crystal  symmetry  system  functional  result
SiC  #186  titanium on the silicon sublattice at the Si core of a basal 30° Shockley partial, 4H polytype, Burgers vector 1/3⟨1-100⟩, line along ⟨11-20⟩, glide plane (0001), core structure: glide set, with its core atoms paired along the line, one defect per 12.3 Å of line  r²SCAN  nearest-neighbor distance of Ti at the dislocation core, charge state 0 2.02 Å; Löwdin charge on Ti at the dislocation core in charge state 0 1.20 e; separation between the most favourable binding site and the centre of the dislocation core in charge state 0 2.7 Å; ΔV/V (Voronoi) of its most favorable site in the clean core (q = 0) 4.3 %
Al  Fm-3m  Ti on Al's site at the top of the slip by 1/6[11-2] on (111)  r²SCAN  nearest-neighbor distance of Ti on the site nearest the fault plane 2.743 Å; Ti nearest-neighbour distance far from the fault plane 2.804 Å; ΔV_rel at a site remote from the fault plane 0.7 Å³